First-principles data

Cd1 Cu2 Ge1 S2 Te2 [C2] | HSE06 hybrid DFT | formation energy -0.39 eV atom⁻¹
ordered Mg0.4Zn0.6Te [C2] | r2SCAN meta-GGA | formation energy -0.75 eV atom⁻¹
lanthanum strontium aluminate [Cmcm] | HSE06 hybrid DFT | formation energy -3.25 eV atom⁻¹
Ge1 Si1 Zr1 [Cmcm] | r2SCAN meta-GGA | formation energy -0.63 eV atom⁻¹